First-principles data

Formula  Space group  Case  Theory  Maximum p-type power factor (direction-averaged, from a model fitted to full matrix elements) [μW/(cm K²)]
Au$_{2}$Cl$_{8}$Pb  I422, No. 97  -  a model fitted to full electron-phonon transport (PBEsol, on bands fitted to HSE06's, with spin-orbit coupling)  3.1
half-Heusler MgNaP  -  carriers: holes  a model fitted to full electron-phonon transport (PBEsol, on bands fitted to HSE06's, with spin-orbit coupling)  16